Simulation summary

Our DFT code (r2SCAN) run on Ag(100)|MgO|NiO at −0.8% strain finished: work function = 3.82 eV, ordering energy = 111 meV, film's stress = 2.40 N/m, work of separation = 0.592 J/m²
VASP (PBE+U) run on NiO/NiO/Ag(100) under 0.5% compressive strain finished: work function = 3.51 eV, ordering energy = 44.9 meV, work of separation = 0.427 J/m²